When CuBe<sub>4</sub>AlO<sub>6</sub> (space group R-3m) is calculated with r2SCAN+U, the bulk modulus K is 211 GPa. We ran r²SCAN on La4NdRu4As2P2O6 (space group I4/mmm) (spin-orbit: if heavy) and found that its electron-phonon resistivity at 300 K along the direction of highest conductivity is 21.95 μΩ cm, its ratio of the resistivity along the least conductive direction to that along the most conductive is 1081.5, its Ziman resistivity ρ<sub>e</sub>-ph at T = 77 K (r²SCAN plus SOC correction, if any) is 4.14 μΩ cm, its temperature coefficient of the phonon-limited resistivity at 300 K (r2SCAN, with any spin-orbit correction) is 0.387 % per K, its Drude relaxation time at 300 K (r2SCAN, with any spin-orbit correction) is 22.1 fs and its r²SCAN intraband plasma frequency with spin-orbit coupling correction, if any is 2.59 eV. We ran AMSET (on r2SCAN's bands) on MgInAlGeAs4 (space group I-4) (wavelength: 630, thickness: 500, diameter: 5, bias: 0, gap: HSE06, bands: semilocal) and found that its electron mobility in the photodiode is 2235.3 cm2/V·s and its mobility μ<sub>p</sub> of holes in the photodiode material is 149.3 cm2/V·s. When Ba<sub>2</sub>In<sub>5</sub>Sn<sub>12</sub> (space group Fd-3m) is calculated with r²SCAN, the average volume per atom is 36.6 Å^3/atom. We ran r²SCAN on NaN3 (space group I4/mcm) and found that its heat of formation is -0.11 eV/atom. In experiments on NaN3 (R-3m), the formation enthalpy is 5.186 kcal/mol. When the (100) surface of MgNi3O4 (space group I4/mmm) is calculated with r2SCAN+U, the E<sub>vac</sub> − E<sub>VBM</sub> is 5.13 eV. When LuCu<sub>6</sub>Ta<sub>7</sub>O<sub>22</sub> (space group C2) is calculated with r2SCAN+U, the G is 58 GPa and the elastic modulus (E) is 157 GPa. When ScSbO<sub>4</sub> (space group Pnc2) is calculated with r²SCAN, the a-axis lattice thermal conductivity at 300 K (r2SCAN, phonon BTE) is 16.99 W m-1 K-1, the lattice thermal cond. κ<sub>latt</sub> ∥ b (T = 300 K, r2SCAN, Boltzmann eq.) is 19.00 W m-1 K-1, the lattice thermal conductivity along the c axis at 300 K (BTE, r2SCAN) is 18.01 W m-1 K-1, the κ-weighted median phonon MFP (r2SCAN, BTE, 300 K) is 71.0 nm, the isotope-pure κ<sub>ph</sub> at T = 300 K, averaged over directions (BTE, r2SCAN) is 18.08 W m-1 K-1 and the r2SCAN BTE 4ph share of heat-carrying phonon scattering at T = 300 K is 2.1 %.